r²SCAN+rVV10 run on α-quartz SiO2(10-10) with 7.6 vicinal silanols per nm², after replacing 7.6 OH per nm² by F, A = 1.31 nm² per surface cell finished: no. of broken back bonds (whole cell) = 0